First-principles data

tetragonal Br4ClCs2In (I4mm) by PBE0 => energy of mixing from Cs2InCl5 and Cs2InBr5 in the I4mm structure 0.495 meV/atom